At the r2SCAN+rVV10//rev-vdW-DF2 level, AlCl adsorbed on the Cl-precovered (5.9 nm⁻²), Al/Rh-terminated RhAl(110) surface (in-plane cell area 1.01 nm²) (remark: the same calculation in rev-vdW-DF2 missed its lab check on clean surfaces; an adsorbed state may be short-lived) shows an adsorption energy (negative if bound) of -2.82 eV and a change in adsorption energy from the clean surface (positive if weaker) of 0.74 eV.
At the rev-vdW-DF2 level, CH2CO adsorbed on the NiSi (010) facet terminated by nickel and silicon (b axis shortest, c axis longest) (remark: this method missed its lab check) shows an adsorption energy (negative if bound) of -2.54 eV and a formation energy (against CH4(g), H2O(g) and H2(g)) of 1.32 eV.
At the HSE06-D3//r2SCAN+rVV10 level, SiH2Cl2 adsorbed on OH/H2O-terminated AlN(0001), 3 OH and 1 H2O per 4 top Al atoms (intact molecule, surface coverage 1.00 nm^-2) (remark: not checked against measurements; the slab has an unscreened polarization field; the surface is metastable, as it has a lower form; at best metastable, as a reacted form is lower in r2SCAN+rVV10; a bond of the surface opens) shows an adsorption energy (negative if bound) of -0.80 eV.
According to RPBE//rev-vdW-DF2, CO adsorbed on Al-terminated Ni2Al3(10-11) (remark: the same calculation in rev-vdW-DF2 missed its lab check) has an adsorption energy (negative if bound) of -0.75 eV and a formation energy (against CH4(g), H2O(g) and H2(g)) of 1.97 eV.
According to RPBE//rev-vdW-DF2, CHCNH2 adsorbed on Al/Cu-terminated η2-CuAl(001) (axes b < c < a) (remark: the same calculation in rev-vdW-DF2 missed its lab check) has an adsorption energy (negative if bound) of -1.97 eV and a formation energy (against CH4(g), NH3(g) and H2(g)) of 3.29 eV.
At the RPBE-D3//r2SCAN+rVV10 level, GeH4/hydroxylated wz-ZnO(0001) with a bridging OH coverage of 5.6 nm⁻² (intact molecule, surface coverage 0.92 nm^-2) (remark: not checked against measurements; the slab has an unscreened polarization field) shows an adsorption energy (negative if bound) of -0.44 eV.
At the r2SCAN+rVV10 level, clean monoclinic HfO2(001) substrate after N2H4 adsorption (intact molecule, surface coverage 0.95 nm^-2) (remark: the surface is metastable, as it has a lower form) shows an adsorption energy (negative if bound) of -2.13 eV.
At the r2SCAN+rVV10 level, RuCp2 adsorbed on GaAs(100)-(2×2), ending in As-S pairs (intact molecule, surface coverage 0.78 nm^-2) (remark: not checked against measurements) shows an adsorption energy (negative if bound) of -0.66 eV.
According to ωB97M-V//r2SCAN+rVV10, ClF3(ads) on β-Si3N4(0001), surface termination 6.0 OH/nm² + 6.0 NH/nm² (intact molecule, surface coverage 0.67 nm^-2) (remark: not checked against measurements; the surface is metastable, as it has a lower form; at best metastable, as a reacted form is lower in r2SCAN+rVV10) has an adsorption energy (negative if bound) of -0.41 eV.
According to ωB97M-V//r2SCAN+rVV10, EtSH adsorbed on fluorinated bixbyite Y2O3(111), with 9.3 F per nm² (intact molecule, surface coverage 0.52 nm^-2) (remark: not checked against measurements; one of several forms of this termination) has an adsorption energy (negative if bound) of -0.72 eV.
At the r2SCAN+rVV10//rev-vdW-DF2 level, RuO4 on Si-precovered Ru(10-15) (5.9 Si/nm²) (in-plane cell area 1.35 nm²) (remark: the same calculation in rev-vdW-DF2 missed its lab check on clean surfaces) shows an adsorption energy (negative if bound) of -7.56 eV.
According to r2SCAN+rVV10, SF6 on the clean rutile SnO2(110) surface (intact molecule, surface coverage 0.78 nm^-2) (remark: not checked against measurements; depends on the slab's thickness) has an adsorption energy (negative if bound) of -0.53 eV.